Computed values

## ordered PbZr0.2Ti0.8O3 [Cmm2], Pb antisite on the Zr site (PbZr), in the growth that favours it most
r²SCAN with HSE06 band edges results
formation energy with Fermi level in mid gap: 0.81 eV

## AgAuO2 [P21/c], Gd substitutional on Ag (GdAg), in equilibrium with the phases into which the crystal would decompose
r²SCAN with HSE06 band edges results
remark: further charges may be stable
formation energy with Fermi level in mid gap: 2.74 eV

## ordered Cd0.2Zn0.8O [I-4m2], O vacancy (VO), site 4f at 0 0.5 0.06, in the growth that favours it most
r²SCAN with HSE06 band edges results
remark: further charges may be stable
formation energy with Fermi level in mid gap: 0.11 eV

## Au3ScO6 [P-1], Hf substitutional on Sc (HfSc), in equilibrium with the phases into which the crystal would decompose
r²SCAN with HSE06 band edges results
remark: further charges may be stable
formation energy with Fermi level in mid gap: 0.75 eV

## RbSmO2 [R-3m], Eu substitutional on Sm (EuSm), in the growth that favours it most
r²SCAN with HSE06 band edges results
formation energy with Fermi level in mid gap: 0.01 eV

## post-perovskite MgGeO3 [Cmcm], Cr on Mg's site, in the growth that favours it most
r²SCAN with HSE06 band edges results
remark: further charges may be stable
formation energy with Fermi level in mid gap: -0.15 eV

## ferroelectric orthorhombic HfO2, Gd substitutional on Hf (GdHf), in the growth that favours it most
r²SCAN with HSE06 band edges results
formation energy with Fermi level in mid gap: -0.22 eV

## CdO [Fm-3m], interstitial Cd, in the growth that favours it most
r²SCAN with HSE06 band edges results
remark: further charges may be stable
formation energy with Fermi level in mid gap: 1.40 eV

## Ba6Sc2Al4O15 [P2/c], H interstitial (H(i)), in the growth that favours it most
r²SCAN with HSE06 band edges results
remark: further charges may be stable
formation energy with Fermi level in mid gap: 0.58 eV

## chalcopyrite CdGeP2 [I-42d], Mn on Ge's site, in the growth that favours it most
r²SCAN with HSE06 band edges results
formation energy with Fermi level in mid gap: 1.11 eV

## In2TiO5 [Pnma], Ti self-interstitial (Ti(i)), in the growth that favours it most
r²SCAN with HSE06 band edges results
remark: further charges may be stable
formation energy with Fermi level in mid gap: -2.25 eV

## BaSr2O3 [P-3m1], interstitial H, in the growth that favours it most
r²SCAN with HSE06 band edges results
remark: further charges may be stable
formation energy with Fermi level in mid gap: 0.50 eV